Calculated properties

| compound | space group | system | method | remark | result |
|---|---|---|---|---|---|
| Mg1 Nb2 | I4/mmm | - | PET-OMAD-S (machine-learned potential) | - | polycrystalline shear modulus in the Voigt-Reuss-Hill approximation 30.11 GPa; Hill Young's modulus E_H 81.04 GPa; elastic stiffness coefficient c11 134.2 GPa; elastic stiffness coefficient c12 118.0 GPa; elastic stiffness coefficient c13 53.32 GPa; elastic stiffness coefficient c33 105.2 GPa |
| Bi4Sc4Se8TeS3 | Pm | - | PET-MAD-S 1.6+D3(BJ) (machine-learned potential) | - | polycrystalline shear modulus in the Voigt-Reuss-Hill approximation 20.27 GPa; Hill Young's modulus E_H 51.07 GPa; polycrystalline Poisson's ratio ν (Hill average) 0.260 |
| Au6 B1 Bi2 | Fm-3m | in the Pd6BBi2 lattice | PET-OMat-S (machine-learned potential) | - | polycrystalline shear modulus in the Voigt-Reuss-Hill approximation 11.01 GPa; Hill Young's modulus E_H 32.48 GPa; elastic stiffness coefficient c11 260.4 GPa; elastic stiffness coefficient c12 190.2 GPa; elastic stiffness coefficient c44 3.70 GPa; polycrystalline Poisson's ratio ν (Hill average) 0.475 |
| AsInS2 | R3m | - | DFT (PBEsol) | - | polycrystalline shear modulus in the Voigt-Reuss-Hill approximation 19.69 GPa; Hill Young's modulus E_H 49.82 GPa; elastic stiffness coefficient c11 82.68 GPa; elastic stiffness coefficient c12 27.15 GPa; elastic stiffness coefficient c13 19.07 GPa |
| As1 P2 Sr1 | P-1 | in the BaAsP2 lattice | DFT (r2SCAN) | - | polycrystalline shear modulus in the Voigt-Reuss-Hill approximation 17.72 GPa; Hill Young's modulus E_H 44.21 GPa; polycrystalline Poisson's ratio ν (Hill average) 0.248; longitudinal acoustic velocity (polycrystalline average) 3.842 km s⁻¹; shear sound speed (polycrystalline) 2.225 km s⁻¹ |
| Ba1 Mn4 P4 Y1 | P4/mmm | - | DFT (r2SCAN) | doubtful | polycrystalline shear modulus in the Voigt-Reuss-Hill approximation 67.24 GPa; Hill Young's modulus E_H 165.4 GPa; elastic stiffness coefficient c11 201.2 GPa; elastic stiffness coefficient c12 92.23 GPa; elastic stiffness coefficient c13 58.86 GPa; elastic stiffness coefficient c33 130.7 GPa |
| Hg4 Mg1 S3 Se2 | R3m | - | DFT (PBEsol) | - | polycrystalline shear modulus in the Voigt-Reuss-Hill approximation 15.28 GPa; Hill Young's modulus E_H 41.97 GPa; elastic stiffness coefficient c11 81.31 GPa; elastic stiffness coefficient c12 45.06 GPa; elastic stiffness coefficient c13 39.61 GPa; elastic stiffness coefficient c33 85.75 GPa |
| Au1 In1 Te2 | I-42d | - | DFT (r2SCAN) | - | polycrystalline shear modulus in the Voigt-Reuss-Hill approximation 16.23 GPa; Hill Young's modulus E_H 43.82 GPa; elastic stiffness coefficient c11 61.80 GPa; elastic stiffness coefficient c12 42.17 GPa; elastic stiffness coefficient c13 42.54 GPa; elastic stiffness coefficient c33 61.32 GPa |
| Al1 Bi1 O6 Ti2 | I4mm | - | PET-OMat-S (machine-learned potential) | - | polycrystalline shear modulus in the Voigt-Reuss-Hill approximation 39.58 GPa; Hill Young's modulus E_H 105.2 GPa; elastic stiffness coefficient c11 163.5 GPa; elastic stiffness coefficient c12 89.62 GPa; elastic stiffness coefficient c13 69.04 GPa; elastic stiffness coefficient c33 143.1 GPa |
| Ga4AlBAs6 | P3m1 | - | DFT (PBEsol) | - | polycrystalline shear modulus in the Voigt-Reuss-Hill approximation 44.76 GPa; Hill Young's modulus E_H 112.1 GPa; elastic stiffness coefficient c11 136.3 GPa; elastic stiffness coefficient c12 46.12 GPa; elastic stiffness coefficient c13 37.39 GPa; elastic stiffness coefficient c33 164.1 GPa |
| Pb3 S1 Se3 Zn1 | Cm | in the Pb3CdSSe3 lattice | MACE-MPA-0 (machine-learned potential) | - | polycrystalline shear modulus in the Voigt-Reuss-Hill approximation 14.31 GPa; Hill Young's modulus E_H 35.48 GPa; polycrystalline Poisson's ratio ν (Hill average) 0.240; longitudinal acoustic velocity (polycrystalline average) 2.416 km s⁻¹; shear sound speed (polycrystalline) 1.413 km s⁻¹; elastic Debye temperature θ_D 154.2 K |
| Bi1 Nb1 Sc1 | I4/mmm | - | PET-OMAD-S (machine-learned potential) | - | polycrystalline shear modulus in the Voigt-Reuss-Hill approximation 41.57 GPa; Hill Young's modulus E_H 108.7 GPa; elastic stiffness coefficient c11 127.1 GPa; elastic stiffness coefficient c12 93.22 GPa; elastic stiffness coefficient c13 56.28 GPa; elastic stiffness coefficient c33 184.6 GPa |